Calculated properties

At the HSE06 on r²SCAN geometries level, an O atom (bonded to 1 In, 1 Ga and 1 Zn; 2.64 Å from the defect) at an O vacancy holding one H (charge +1; as H on metal; the missing O was bonded to 1 In, 2 Ga and 1 Zn; nearest metals Ga at 1.9 Å, Zn at 2.1 Å, In at 2.3 Å, Ga at 2.5 Å and Ga at 2.9 Å) in InGaZnO$_4$ in the amorphous state (remark: such values missed their lab check; a learned potential made the glass) shows a ¹⁷O NMR quadrupolar coupling parameter C_Q of 4.87 MHz.